Ti-Cr-Rh compound Ti3CrRh2 in Cmmm, no. 65 by r2SCAN -> reflectance (450 nm) 53 %, reflectance (550 nm) 62 %, reflectance (633 nm) 65 %, reflectance (650 nm) 65 %
Cu-Ga compound Cu3Ga2 in C2/m, no. 12 by r2SCAN -> reflectance (450 nm) 68 %, reflectance (550 nm) 70 %, reflectance (633 nm) 73 %, reflectance (650 nm) 74 %
La-Y-Cu-Al compound LaY2Cu2Al7 in R-3m, no. 166 by r2SCAN -> reflectance (450 nm) 58 %, reflectance (550 nm) 60 %, reflectance (633 nm) 59 %, reflectance (650 nm) 59 %
Sr2Rh2As2N in C2/m, no. 12 by r2SCAN -> reflectance (450 nm) 42 %, reflectance (550 nm) 45 %, reflectance (633 nm) 48 %, reflectance (650 nm) 49 %
HfZr2O in Pnna by r2SCAN -> reflectance (450 nm) 48 %, reflectance (550 nm) 52 %, reflectance (633 nm) 51 %, reflectance (650 nm) 52 %
ordered Sr0.5Ca0.5GaN in P4mm, no. 99 by r2SCAN -> reflectance (450 nm) 20 %, reflectance (550 nm) 31 %, reflectance (633 nm) 43 %, reflectance (650 nm) 45 %
Sr-Au-Bi compound Sr2Au3Bi in Fmmm, no. 69 by r2SCAN -> reflectance (450 nm) 43 %, reflectance (550 nm) 41 %, reflectance (633 nm) 52 %, reflectance (650 nm) 53 %
W-Pd-Cu compound WPd6Cu5 in Cmmm, no. 65 by r2SCAN -> reflectance (450 nm) 63 %, reflectance (550 nm) 67 %, reflectance (633 nm) 68 %, reflectance (650 nm) 67 %
magnesium gallium nitride (Mg4Ga2N) in I4_1/amd, no. 141 by r2SCAN -> reflectance (450 nm) 60 %, reflectance (550 nm) 57 %, reflectance (633 nm) 54 %, reflectance (650 nm) 54 %
Sc3Ir2In in P4/mmm by r2SCAN -> reflectance (450 nm) 41 %, reflectance (550 nm) 47 %, reflectance (633 nm) 55 %, reflectance (650 nm) 56 %
Sr-Pd-Zn-Ga compound Sr2Pd2ZnGa in Ibam, no. 72 by r2SCAN -> reflectance (450 nm) 49 %, reflectance (550 nm) 62 %, reflectance (633 nm) 66 %, reflectance (650 nm) 67 %
YZrGe4 in Amm2 by r2SCAN -> reflectance (450 nm) 52 %, reflectance (550 nm) 52 %, reflectance (633 nm) 55 %, reflectance (650 nm) 56 %